DFT results

the gas-phase reaction WOBr4 + NH3 → WOBr3(NH2) + HBr by ωB97M-V//PBE0-D3(BJ) (remark: not checked against measurements) → enthalpy change of the reaction at 298 K 16.3 kJ/mol, ΔG$_{rxn}$ at 298 K and 1 bar 12 kJ/mol, ΔG$_{rxn}$ at 500 K and 1 bar 9 kJ/mol, ΔG$_{rxn}$ at 700 K and 1 bar 5 kJ/mol